First-principles data

r2SCAN run on TaTiN₂ [I4₁/amd], Sb diffusion by exchange with a vacancy, ordered compound, not a random alloy, X_N–V_N pair (X = migrating atom) (remark: this method missed its lab check) finished: activation energy of diffusion at a fixed vacancy concentration = 2.37 eV
PBEsol run on a-SiO₂ with 4.1 surface OH sites per nm², band of the Si-O stretch of OH bonded to Si (mixed with the motion of the slab's own bonds; the lower in wavenumber of 2 such; 4 modes per cell) at the reacting site before the step O-H* + SiMe3(NMe2) → O-SiMe2(NMe2)* + CH4, slab model with a cell area of 1.5 nm² (remark: not checked against measurements; one small patch, and a learned potential made the glass; rough, from few k-points) finished: infrared intensity (per cell, summed over both in-plane directions) = 580 km/mol
HSE06 on r2SCAN geometries run on amorphous In-Zn oxide (In:Zn = 1:2), Zn atom (bonded to 3 O; to 4 O without the defect; 2.21 Å from the defect) at an O vacancy holding two H (charge +2; as one H on metal and a hydroxyl; the missing O was bonded to 1 In and 3 Zn; nearest metals Zn at 1.9 Å, Zn at 2.0 Å, In at 2.2 Å, Zn at 2.2 Å and Zn at 2.8 Å) (remark: such values missed their lab check; a learned potential made the glass) finished: quadrupole coupling C_Q of ⁶⁷Zn = 56.7 MHz
r2SCAN run on non-crystalline In-Zn oxide of metal composition In:Zn = 1:5, Zn atom (bonded to 3 O and 1 H; to 4 O without the defect; 1.79 Å from the defect) at an O vacancy holding one H (charge +1; as H on metal; the missing O was bonded to 4 Zn; nearest metals Zn at 1.9 Å, Zn at 1.9 Å, Zn at 2.1 Å, Zn at 2.6 Å and Zn at 3.2 Å) (remark: not checked against measurements; a learned potential made the glass; without the cell's charged background, about 0.2 eV higher per unit of positive charge; with the core hole its sign may differ) finished: initial-state Zn 1s binding-energy shift (relative to its element's mean in the defect-free film) = 0.87 eV, initial-state Zn 1s binding-energy shift (relative to the same atom without the defect) = 0.77 eV
r2SCAN run on amorphous In-Zn oxide (In:Zn = 2:1), O atom (bonded to 3 In and 2 Zn; 3.07 Å from the defect) at an O vacancy (charge +2; the missing O was bonded to 4 In and 1 Zn; nearest metals In at 2.3 Å, In at 2.3 Å, Zn at 2.4 Å, In at 2.4 Å and In at 2.5 Å) (remark: not checked against measurements; a learned potential made the glass; without the cell's charged background, about 0.2 eV higher per unit of positive charge; with the core hole its sign may differ) finished: initial-state O 1s binding-energy shift (relative to its element's mean in the defect-free film) = 0.77 eV, initial-state O 1s binding-energy shift (relative to the same atom without the defect) = 0.55 eV
ωB97M-V/SMD//B3LYP-D4 run on Si(NH₂)₂(OH)-NHSiH₃ + F⁻ (aq), TS3 of Si-N cleavage, silicon nitride cluster model, 2 further explicit waters, etchant at 1 mol/L, associative path; at this point: Si-N breaks and H transfer finished: Si-N Wiberg bond order (bond to the leaving group) = 0.21, intrinsic atomic orbital charge on the central Si = 1.82 e, intrinsic atomic orbital charge on the leaving N = -0.97 e
HSE06 on r2SCAN geometries run on non-crystalline In–Ga–Zn oxide with [In]:[Ga]:[Zn] = 4:2:3, O atom (bonded to 3 In; 3.15 Å from the defect) at an O vacancy (charge 0; the missing O was bonded to 2 In and 1 Zn; nearest metals In at 1.8 Å, Zn at 2.0 Å, In at 2.1 Å, In at 3.5 Å and Ga at 3.5 Å) (remark: such values missed their lab check; a learned potential made the glass; the sign means little, as η is near 1) finished: quadrupole coupling C_Q of ¹⁷O = 3.46 MHz
r2SCAN run on AlAs, Be_Al-Te_As pair, ground-state configuration in each charge state (remark: not checked against measurements) finished: relaxation volume (charge 0) = -0.1 Å³, slope of the formation energy with tensile biaxial strain in the (001) plane (charge 0) = 0 meV/%, slope of the formation energy with tensile strain under uniaxial stress along [110] (charge 0, minimum over orientations) = -2 meV/%, slope of the formation energy with tensile strain under uniaxial stress along [110] (charge 0, maximum over orientations) = 2 meV/%
r2SCAN on HSE06 geometries run on ZnO, Ni_Zn, charge 0, spin 1, about Cs symmetry, nucleus: O with 1 Ni at 1.97 Å and 3 Zn at 1.97 to 1.98 Å, 1.97 Å from the atom with the most spin, mean of 2 alike finished: quadrupole coupling eQVzz/h of ¹⁷O = -0.51 MHz, net spin on the atom (in its Voronoi cell) = 0.066 electrons
DD-r2SCAN run on baddeleyite (ZrO₂), Mo_Zr, ground-state configuration in each charge state (remark: the supercell may bias an open shell's anisotropy; not checked against measurements) finished: lowest principal value of the elastic dipole (positive if it expands the crystal) (charge 0) = -6.2 eV, middle principal value of the elastic dipole (positive if it expands the crystal) (charge 0) = -5.6 eV, highest principal value of the elastic dipole (positive if it expands the crystal) (charge 0) = -2.7 eV
HSE06-D3(BJ)//r2SCAN+rVV10 with a ωB97M-V cluster correction run on β-Si₃N₄(0001) with NH₂ at 6.0 × 10¹⁴ cm⁻² and NH at 6.0 × 10¹⁴ cm⁻², reaction N-H* + Ti(OEt)4 → N-Ti(OEt)3* + EtOH (first ligand exchange), computational cell spanning 1.50 nm^2 (remark: r2SCAN+rVV10 missed its lab check on barriers) finished: activation barrier (from the adsorbed state) = 0.79 eV, transition-state energy (relative to the separated reactants) = -0.37 eV, reverse barrier (from the adsorbed products) = 0.29 eV, overall barrier (largest rise from any state to a later one, desorption included) = 1.08 eV
PBEsol run on H diffusion along the coincidence interface of Mo(110) with TiN(001), domain-matched at 12:10 surface unit cells, 26.2° twist, TiN carrying strains of -1.9% and -4.1% (remark: the same calculation in r2SCAN missed its lab check; an idealized interface) finished: migration barrier of the interstitial H (along [-111]) = 0.59 eV, migration barrier of the interstitial H (along [1-12]) = 0.59 eV